DFT results

Sn2IrBaGe [No. 107], pair: Ge Sn by PET-MAD, in a cluster expansion on structures that the potential relaxed and DFT didn't -> order–disorder temperature TOD from a cluster expansion (CE) of ML-potential energies 910 K, anti-site defect concentration at T = 1000 K (MLIP-trained CE) 30 %, ordering energy ΔE_ord (CE trained on ML potential energies) 30 meV per atom
Co5Mo6Si2 [No. 12], pair: Co Si by PET-OMATPES, in a cluster expansion on structures that the potential relaxed and DFT didn't -> order–disorder temperature TOD from a cluster expansion (CE) of ML-potential energies 960 K, complete disordering temperature (MLIP-based cluster expansion) 1060 K, anti-site defect concentration at T = 1000 K (MLIP-trained CE) 64.6 %, ordering energy ΔE_ord (CE trained on ML potential energies) 60 meV per atom
CaBe2As2 [P-3m1], pair: As Be by PET-MAD, in a cluster expansion on structures that the potential relaxed and DFT didn't (remark: or higher) -> order–disorder temperature TOD from a cluster expansion (CE) of ML-potential energies 4000 K, complete disordering temperature (MLIP-based cluster expansion) 4000 K